formula & symmetry & case & method & remark & result \\
\hline
RuSb & #62 & structure optimized with r2SCAN, axes chosen so that c > a > b & LAK + Boltzmann transport with a constant mean free path & the same calculation in r2SCAN missed its lab check; a component's sign depends on the scattering that is assumed & ordinary R$_H$ at 295 K (H ∥ a, low-field limit, negative if electron-like) 2.44 ×10⁻¹⁰ m³/C; ordinary Hall coefficient R$_0$ at 295 K in a weak field parallel to b (negative for electron-like carriers) 0.670 ×10⁻¹⁰ m³/C; 295 K low-field ordinary Hall coefficient (B along c, electrons negative, holes positive) 1.71 ×10⁻¹⁰ m³/C; directionally averaged low-field Hall coefficient R$_0$ at T = 295 K 1.61 ×10⁻¹⁰ m³/C \\
IrCp(CO) adsorbed on Si-terminated IrSi(011) (axes b < a < c) & - & - & optB88-vdW//rev-vdW-DF2 & the same calculation in rev-vdW-DF2 missed its lab check; some starts fell apart, so it may be short-lived & formation energy referenced to solid Ir and gas-phase CH$_4$, H$_2$O and H$_2$ 6.50 eV \\
Si & - & $\mathrm{V_{Si}}$–$\mathrm{V_{Si}}$, μ$_{tot}$(q = -1) = 1 μB, μ$_{tot}$(q = -2) = 0 μB & DD-r²SCAN & the spin is unsure; may be a broken-symmetry spin state; such values missed their lab check & vertical emission energy for radiative electron capture at charge state -1 0.07 eV; vertical optical transition energy for electron ionization at q = -2 0.40 eV; E$_{em}$ for hole capture at q = -2 (vertical, if radiative) 0.75 eV; vertical optical ionization energy, hole to the valence band, initial charge state -1 1.08 eV \\
free-standing rutile (P42/mnm) GeO$_2$(101) slab with 5 cation layers & - & uncovered surfaces & r²SCAN+rVV10 & not checked against measurements & ⟨d$_M$–O⟩ for surface μ_2-O 1.83 Å; mean Bader charge of 2-coordinate oxygen at the surface -1.22 e \\